Simulation summary

ordered Hf0.5Ti0.5NbGe [I4mm, no. 107] / DFT-PBEsol / ΔHf: -0.6 eV/atom
Ni2CoMgC [P4/mmm, no. 123] / DFT (LDA) (remark: doubtful: it includes the strain energy of another functional's geometry) / ΔHf: -0.2 eV/atom
MoCo3N4 [Pmn21, no. 31] / r2SCAN+rVV10 / ΔHf: 0.0 eV/atom
AlZrB4 [Pmmm, no. 47], 1/1 SL / optB86b-vdW / ΔHf: -0.5 eV/atom
AlTa2ZrC2 [P63/mmc, no. 194] / MS2 (remark: doubtful: it includes the strain energy of another functional's geometry) / ΔHf: -0.7 eV/atom
Zr2Y3N4 [P-3m1, no. 164] / DFT-r2SCAN / ΔHf: -1.7 eV/atom
ordered In0.75Ga0.25As0.75Sb0.25 [Pmm2, no. 25] / DFT-PBEsol / ΔHf: -0.2 eV/atom
Co4FeNi3 [Im-3m] / DFT-HSE06 / ΔHf: -0.1 eV/atom
WNb2 [I4/mmm, no. 139] / RPA@r2SCAN / ΔHf: 0.0 eV/atom
Ga3Y [Pm-3m, no. 221] / PET-OMAD-S (machine-learned potential) / ΔHf: -0.6 eV/atom
InLiSe2 [R-3m, no. 166] / MACE-MPA-0 (machine-learned potential) / ΔHf: -0.8 eV/atom
Pb7Si3C4 [R3m, no. 160] / DFT-r2SCAN / ΔHf: 0.8 eV/atom
Mg3HgS2Se2 [Pmm2] / DFT-PBEsol / ΔHf: -1.0 eV/atom
HgZn4Te4S [I-4] / DFT (LDA) / ΔHf: -0.4 eV/atom
BaCa3Pb8 [R32] / DFT (LDA) / ΔHf: -0.2 eV/atom
Ir2BaBP [I4mm, no. 107] / SevenNet-l3i5 (machine-learned potential) / ΔHf: -0.7 eV/atom
Cd2AuZr [P4/mmm, no. 123] / SCAN / ΔHf: -0.3 eV/atom
MgPtZn [Pm] / PET-MAD-S 1.6 (machine-learned potential) / ΔHf: -0.6 eV/atom
ordered AlAs0.5Sb0.5 [Pmn21, no. 31] / PET-MAD-S 1.6 (machine-learned potential) / ΔHf: -0.4 eV/atom
Cu6InSn [Fm-3m] / DFT-r2SCAN / ΔHf: 0.1 eV/atom
Zn3Hg3S5Se [P3m1, no. 156] / DFT-PBEsol / ΔHf: -0.5 eV/atom
Cs4AuIBrCl [P2/m] / PET-MAD-S 1.6 (machine-learned potential) / ΔHf: -1.6 eV/atom
GaNb4Si [I422, no. 97] / DFT-HSE06 / ΔHf: -0.5 eV/atom
ordered ZnSe0.25S0.5Te0.25 [Pmm2, no. 25] / r2SCAN+rVV10 / ΔHf: -0.6 eV/atom
Al3CuNbTa [R3m, no. 160] / DFT-HSE06 / ΔHf: -0.5 eV/atom
AuBaSi2Ge [I4mm, no. 107] / DFT-r2SCAN / ΔHf: -0.4 eV/atom
In3BP3As [Cm, no. 8] / DFT-r2SCAN / ΔHf: -0.1 eV/atom
SnZr2SSe5 [P3m1, no. 156] / DFT (LDA) / ΔHf: -1.1 eV/atom
Ti4Ag [I4/mmm, no. 139] / DFT-HSE06 / ΔHf: 0.0 eV/atom
SnPb2ZnTe4 [P2/m, no. 10] / r2SCAN+SOC (remark: doubtful: it includes the strain energy of another functional's geometry) / ΔHf: -0.3 eV/atom
ordered Cd0.75Zn0.25S [R3m, no. 160] / DFT (LDA) (remark: doubtful: it includes the strain energy of another functional's geometry) / ΔHf: -0.7 eV/atom
AgCu2Al [I-4m2] / PET-OMat-S (machine-learned potential) / ΔHf: -0.1 eV/atom